Simulation summary

## ordered InP0.5Sb0.5 [Amm2], (110)-oriented surface, 9.1 Å film
GGA-PBEsol results
mean distance to the nearest neighbour: 2.699 Å
distance between the film's outermost nuclei: 8.791 Å
shortest distance between two atoms: 2.519 Å